First-principles data

[PBEsol (partly with r2SCAN force constants) + T-matrix and Boltzmann transport] 3C-silicon carbide, silicon-site cobalt (Co_Si), 1 × 10²⁰ cm⁻³ neutral defects, each with 1 unpaired spin (remark: the same calculation in r2SCAN missed its lab check; leaves out scattering by the defect's spin or reorientation; rough, as its spin state depends on the k-points; rough, as an atom is too loosely held to be harmonic): lattice thermal conductivity at 200 K = 89.9 W/(m K), lattice thermal conductivity at 400 K = 80.5 W/(m K), lattice thermal conductivity at 600 K = 66.0 W/(m K)
[PBEsol (partly with r2SCAN force constants) + T-matrix and Boltzmann transport] β-Ga2O3 (space group C2/m), interstitial Si, charge +4, no free-carrier scattering, 1e20 defects/cm³, averaged over directions (remark: the same calculation in r2SCAN missed its lab check on dopants that give free carriers; the defect's scattering is probably a little low; rough, as a distortion around the defect is nearly unstable): lattice thermal conductivity at 200 K = 11.2 W/(m K), lattice thermal conductivity at 400 K = 7.10 W/(m K), lattice thermal conductivity at 600 K = 5.36 W/(m K)